Relaxed structures from a DFT study of Al on La's site next to Hf on La's site in La2O3 (P-3m1)

They can include metastable forms, forms that only their symmetry keeps from distorting, and reference structures, such as a clean host or a free molecule. Many lattices were held, and may come from another functional. Learned potentials proposed many of the starting structures, and made any amorphous part.

A supercell with the defect (1 Al, 1 Hf, 46 La and 72 O atoms, charge +1), relaxed in r2SCAN:
120
Lattice="0 13.6321 0 11.8057 -6.816 0 0 -6.816 -12.254" pbc="T T T"
O 4.312 -7 -12.229
O 9.742 -3.361 -12.238
O 2.174 -2.972 -12.167
O 0.002 -0.045 -12.237
O 7.799 -0.028 -12.242
O 11.462 -0.284 -12.148
La 0.017 -4.661 -10.863
La 9.89 -7.983 -10.764
La 3.922 -4.489 -10.805
La 11.76 -4.533 -10.833
La 3.973 2.349 -10.766
La 7.889 2.272 -10.751
La 1.976 5.661 -10.783
La 5.979 -7.907 -10.742
La 7.858 -4.524 -10.745
La 9.781 -1.178 -10.725
La 1.964 -1.114 -10.739
La 5.841 -1.06 -10.738
O 1.993 -5.704 -10.175
O 9.79 -5.699 -10.159
O 1.998 1.247 -10.209
O 0 -2.404 -10.117
O 9.829 1.127 -10.065
O 5.885 1.202 -10.06
O 0.014 4.531 -10.096
O 3.992 4.582 -10.052
O 7.953 -9.111 -10.045
O 5.916 -5.607 -10.044
O 7.718 -2.286 -10.048
O 3.954 -2.25 -10
O 11.769 -4.559 -8.491
O 9.924 -7.961 -8.277
O 3.905 -4.542 -8.312
O 1.886 -1.102 -8.251
O 3.904 2.35 -8.268
O 7.89 2.279 -8.267
O 1.992 5.647 -8.29
O 0.013 8.957 -8.304
O 5.996 -7.887 -8.211
O 7.89 -4.491 -8.22
O 9.769 -1.191 -8.208
O 5.827 -1.042 -8.232
La 9.87 -5.676 -7.692
La 0.013 -2.432 -7.705
La 1.911 1.199 -7.73
La 0 4.499 -7.701
La 4.028 4.622 -7.666
La 2.003 7.914 -7.652
La 5.887 -5.594 -7.632
La 3.876 -2.274 -7.629
La 7.73 -2.212 -7.637
La 9.816 1.098 -7.632
La 5.885 1.23 -7.615
La 7.947 4.536 -7.625
O 1.923 -3.421 -6.162
O 5.798 -3.334 -6.169
O 11.804 -6.35 -6.059
O 7.78 0.059 -6.093
O 1.564 3.196 -6.092
O 5.896 3.418 -6.15
O 9.923 3.406 -6.127
O 3.903 6.814 -6.131
O 8.085 -6.738 -5.985
O 10.227 -3.635 -6.042
O 3.749 0.132 -6.022
O 0.014 6.641 -5.998
Hf 11.77 -4.516 -4.897
La 1.941 -0.987 -4.657
La 9.852 -7.882 -4.61
La 7.996 -4.609 -4.578
La 3.926 -4.496 -4.596
La 9.947 -1.201 -4.569
La 5.912 -1.123 -4.644
La 3.822 2.243 -4.647
La 7.844 2.242 -4.595
La 11.8 2.322 -4.577
La 1.904 5.667 -4.612
La 5.886 5.672 -4.63
O 7.932 -2.312 -4.083
O 5.934 -5.65 -4.018
O 0.065 -2.181 -3.962
O 3.825 -2.177 -3.961
O 9.851 1.096 -3.956
O 3.887 4.484 -4.029
O 7.889 4.545 -4.011
O 1.957 7.966 -3.957
O 10.225 -5.473 -3.854
O 5.785 1.193 -3.949
O 1.606 1.365 -3.942
O 0.021 4.127 -3.857
O 5.965 -1.165 -2.298
O 1.917 5.713 -2.257
O 9.799 5.721 -2.258
O 7.955 -4.609 -2.218
O 9.926 -1.191 -2.194
Al 1.89 1.205 -2.168
O 7.84 2.244 -2.178
O 5.877 5.669 -2.242
O 3.945 9.142 -2.175
O 1.964 -0.604 -2.127
O 3.502 2.027 -2.145
O 11.795 2.333 -2.115
La 9.995 -5.686 -1.464
La 7.9 -2.303 -1.544
La 3.925 -2.134 -1.525
La 5.792 1.1 -1.518
La 9.819 1.101 -1.523
La 3.875 4.503 -1.522
La 7.853 4.545 -1.548
La 1.982 7.971 -1.53
La 5.923 7.951 -1.544
La 0.026 11.501 -1.496
O 0.494 2.008 -1.428
La 0.11 4.419 -1.447
O 9.859 -3.467 -0.063
O 7.865 -0.069 -0.052
O 5.736 3.343 -0.129
O 3.976 6.812 -0.056
O 2.011 10.468 -0.116
O 5.992 -3.391 -0.036
